DFT results

r2SCAN-D4//ωB97X-D3(BJ) gives the gas-phase dissociative electron attachment e⁻ + InMe2(GeH3) → InMe(GeH3)⁻ + CH3 (remark: not checked against measurements) a 0 K thermochemical threshold energy of 0.68 eV.
rev-vdW-DF2 on r2SCAN+rVV10 geometries gives the reaction Si-Si + NH3 → Si-NH2 + H-Si of one molecule with one Si-Si bond in hydrogenated amorphous silicon carbide (SiC:H) with 42% H (modelled as Si40C44H60) (at one 2.21 Å bond picked as typical, with the attacked Si bonded to 1 H, 2 C and 1 Si, and the leaving Si to 3 C and 1 Si at angles of 88°, 100° and 115° to the bond) (remark: not checked against measurements; the glass is a bond-switching model) an energy of the pre-reaction complex relative to the gas-phase molecule and the bare glass of 0.01 eV.
RPBE on rescaled r2SCAN geometries gives one additional Cl atom incorporated in an amorphous Ru50Ta50 matrix (in one cell, at the highest saddle of the easiest endless path, with nearby atoms Ru 2.24, Ta 2.32, Ta 2.36, Ta 2.37, Ru 2.68, Ta 2.92 Å away, without zero-point energy) (remark: not checked against measurements; an unconverged hop may be higher; for H in metallic glasses such barriers are mostly above the measured ones; a learned potential made the glass) an Ea for permeation from Cl2(g) per atom of 3.12 eV.
r2SCAN+rVV10 predicts that the reaction [C6H5O]* + MoO2Cl2 → Cl* + [C6H5O]MoO2Cl* at a full inhibitor layer of phenol (bound by phenol → C6H5O* + ½ H2; 2.6 per nm²) on Mo (110), bare (simulation cell cross-section 1.54 nm²) (remark: not checked against measurements) has a reaction energy before product desorption, relative to the separated reactants of -0.05 eV.
HISS gives oxygen interstitial in a-In2O3 (at a site where it rests at charge 0 as a peroxide ion, with O bonded to In at 2.23 Å, In at 2.31 Å, In at 2.49 Å, and O bonded to In at 2.16 Å, In at 2.43 Å, Fermi level at the conduction band minimum, against ½O2) (remark: a learned potential made the glass; not checked against measurements, and a related check on crystals missed; one site in one model) an energy required to form the defect in charge state 0 of 1.05 eV and an energy required to form the defect in charge state -2 of -0.88 eV.
r2SCAN+rVV10//rev-vdW-DF2 predicts that O2 on acac-precovered Ru(0001) (1.9 acac/nm²) (1.59 nm² cell, acac: acetylacetonate) (remark: the same calculation in rev-vdW-DF2 missed its lab check on clean surfaces; an adsorbed state may be short-lived) has a ΔE_ads (negative for stable adsorption) of -2.48 eV.
LAK on r2SCAN geometries predicts that the metal atom (of those within 4 Å) whose 1s level changes most at an O vacancy (charge +2) in amorphous InGaZnO4 of low density (5.53 g/cm³) (remark: such values missed their lab check, which had only other elements; a learned potential made the glass; some sites include a lasting rearrangement of the glass) has a 14-site mean of the magnitude of C_Q = eQV_zz/h for In-115 where the atom in question is In of 296 MHz, a magnitude of the ¹¹⁵In NQCC C_Q, lowest of 14 In-occupied sites of 158 MHz, a magnitude of the ¹¹⁵In NQCC C_Q, highest of 14 In-occupied sites of 446 MHz, a 1σ variation over 14 In sites in the unsigned ¹¹⁵In NMR quadrupolar coupling C_Q of 80 MHz, a 7-site mean of the magnitude of C_Q = eQV_zz/h for In-115 bound to 4 O of 307 MHz and a 6-site mean of the magnitude of C_Q = eQV_zz/h for In-115 bound to 5 O of 285 MHz.
DFT (r2SCAN) predicts that moly disilicide (space group I4/mmm) (C11b structure, (110)[1-11] shear at a constant hydrostatic pressure of 8 GPa, other stress components relaxed, stress and strain relative to the hydrostatic state) has a bond length d of the most stretched Si–Si pair at a shear strain of 0% of 2.593 angstrom, a bond length d of the most stretched Si–Si pair at a shear strain of 1.4% of 2.609 angstrom, a bond length d of the most stretched Si–Si pair at a shear strain of 3.5% of 2.635 angstrom, a bond length d of the most stretched Si–Si pair at a shear strain of 7% of 2.682 angstrom, a bond length d of the most stretched Si–Si pair at a shear strain of 10.5% of 2.732 angstrom and a bond length d of the most stretched Si–Si pair at a shear strain of 14% of 2.784 angstrom.